Computed values

Crystal	System	Theory	Remark	Result
elementary step Ru(dmbd)(CO)3* → Ru(CH3C(CH)C(CH2)CH3)(CO)3* + H* on NH-precovered Ru(0001) (7.5 NH/nm²)	1.59 nm² cell, dmbd: 2,3-dimethylbutadiene	r2SCAN+rVV10//rev-vdW-DF2	the same calculation in rev-vdW-DF2 missed its lab check on clean surfaces' barriers; the layer has a lower arrangement that the search missed	energy of the transition state relative to the gas-phase reactant -2.45 eV
reaction Ni(CH2CHCH2)(Cp)* → Ni(CH2CHCH)(Cp)* + H* on Ni/Si-terminated NiSi(111) precovered with 5.2 Cl per nm²	1.16 nm² cell	optB88-vdW//rev-vdW-DF2	the same calculation in rev-vdW-DF2 missed its lab check on clean surfaces' barriers; the layer rearranges into a higher form than its reference, and a lower one may exist; the search may have missed a lower arrangement of the layer; the barrier may be too low, as DFT didn't follow the whole path; any barrier to entering the layer is left out	energy of the transition state relative to the gas-phase reactant -0.11 eV
reaction (CH3)2NNH2* → N(CH3)2* + NH2* on Rh(111) precovered with 1.9 (MeCp) per nm²	1.57 nm² cell	RPBE//rev-vdW-DF2	any barrier to entering the layer is left out	energy of the transition state relative to the gas-phase reactant 0.70 eV
reaction Ir(C2H4)2(acac)* → Ir(C2H4)2* + acac* on Ir(211) precovered with 1.6 acac per nm²	1.82 nm² cell, acac: acetylacetonate	RPBE//rev-vdW-DF2	the layer has a lower arrangement that the search missed; the layer rearranges into a higher form than its reference, and a lower one may exist; the search may have missed a lower arrangement of the layer; DFT didn't follow the whole path	energy of the transition state relative to the gas-phase reactant 1.03 eV; energy of the transition state less that on the clean surface, both relative to the gas 1.74 eV